First-principles data

crystal & theory & net change in energy since the start [eV] \\
\hline
Si: the Si(001) surface with 1 B, 2 P and 2 H added, and 2 Si removed, structure 16c9bf & PBEsol & 0.56 \\